A (116) slab of Mg₄In₂N (I4₁/amd) was studied in r²SCAN, where its γ_surf equals 0.9 J m-2. Within r²SCAN, a (213̄0) slab of Ti₅Si₃C (P6₃/mcm) is found to have a γ_surf of 2.3 J m-2. A (210) slab of Ta₅Sb₄ (I4/m) was studied in r²SCAN (remark: perhaps lowered by a distortion), where its γ_surf equals 1.0 J m-2. A (111) slab of Ca₃YIn₄ (P4/mmm) was studied in r²SCAN, where its γ_surf equals 0.8 J m-2. The (11-22) surface of Ta2Cr3Si (P63/mmc) (no spin) was studied in r²SCAN, where its γ_surf equals 3.3 J m-2. A (111̄) slab of PdIr₇N₁₆ (P1) was studied in r²SCAN, where its γ_surf equals 1.0 J m-2. Within r²SCAN, the (0001) surface of InTi4N3 (P63/mmc) is found to have a γ_surf of 1.8 J m-2. A (001) slab of HfAu (P4/nmm) was studied in r²SCAN, where its γ_surf equals 1.5 J m-2.